First-principles data

Formula	Symmetry	System	Functional	Remark	Result
Sr3CaAg8Al8	I4mm	-	GGA-PBEsol	-	density of electronic states g(E) within roughly 0.4 eV on either side of the Fermi level 0.515 states/eV per atom; ΔE_mix vs. P4/nmm SrAg₂Al₂ and P4/nmm CaAg₂Al₂ 0.542 meV/atom
intermetallic ScPtNiSn(110) surface	F4̄3m	9.0 Å film	GGA-PBEsol	-	calculated VBM–CBM gap 0.00 eV
barium gold zinc germanide Ba₂Au₃Zn₄Ge	P4̄m2	-	HSE	-	density of electronic states g(E) within roughly 0.4 eV on either side of the Fermi level 0.383 states/eV per atom
lithium copper silver oxide LiCu₂AgO₄	Pmm2	-	HSE	doubtful: a missing or small moment may come from starting with too little spin, or none	calculated VBM–CBM gap 0.00 eV
zinc orthovanadate	R3̄m	-	GGA-PBEsol	-	C33 229.9 GPa; C44 50.22 GPa; frequency of the highest optical mode at Γ in the computed cell 841.6 1/cm; Poisson's ratio (Hill) 0.334; polycrystalline P-wave velocity 6.338 km/s; S-wave velocity of the polycrystalline material 3.162 km/s
ScPdNi2	P4/mmm	neutral Pd vacancy, 32-atom cell, from the pure elements	MACE-MPA-0 (machine-learned potential)	-	formation energy E_f 1.96 eV
titanium vanadium chloride TiVCl₆	C2/m	Mn_V defect, 1 in 4	r²SCAN+rVV10	-	calculated maximum bandgap in the neighbourhood of the Fermi energy 0.503 eV; calculated energy gap between occupied and unoccupied states 0.503 eV
intermetallic CoAuSn₄(101) surface	P4/mmm	11.1 Å film	r²SCAN	-	surface energy σ 0.50 J m-2
strontium molybdenum tungsten sulfide SrMoW₅S₈	P1	-	r²SCAN	-	density 7.764 g/cm3
intermetallic MoCo₄Pt	F4̄3m	V_Pt⁰ defect, 24-atom cell, from the pure elements	GGA-PBEsol	-	formation energy E_f 3.14 eV
cadmium mercury zinc sulfide Cd₃Hg₂Zn₂S₇	Cm	Al_Hg defect (site 1 of 2), 1 in 6	GGA-PBEsol	-	substitutional energy -1.59 eV
InAlPAs	R3m	-	PBEsol0	-	calculated maximum bandgap in the neighbourhood of the Fermi energy 2.140 eV; calculated energy gap between occupied and unoccupied states 2.140 eV
intermetallic Cu₃Al₅(100) surface	C2/m	4.6 Å film	MS-PBEl	doubtful	density of electronic states g(E) within roughly 0.2 eV on either side of the Fermi level 0.340 states/eV per atom
AlGa₃Se₄TeS	Pm	-	HSE	-	density 4.150 g/cm3; average nearest-neighbour interatomic distance 2.379 Å; a-axis length 7.145 Å; lattice parameter b 7.170 Å; c lattice constant 11.12 Å; lattice angle β of the conventional cell 90.26 deg
lanthanum hafnium arsenide La₄HfAs₅	I4	-	r²SCAN+SOC	-	density of electronic states g(E) within roughly 0.2 eV on either side of the Fermi level 0.234 states/eV per atom
intermetallic TaRh₅Ga₄(110) surface	P4/mmm	4.1 Å film	GGA-PBEsol	-	density of electronic states g(E) within roughly 0.2 eV on either side of the Fermi level 0.561 states/eV per atom